Compound, Symmetry, Case, Theory, Remark, Transition level (+1/+3) above Ev [eV], Transition level (+1/+3) below Ec [eV]
4H-SiC, "P6₃mc, #186", "point defect H_C, at the 2a Wyckoff position with 4 Si nearest neighbours, average distance 1.89 Å", r2SCAN with HSE06 band edges, an unsure finite-size correction; the host's gap may be too narrow, 0.90, 2.24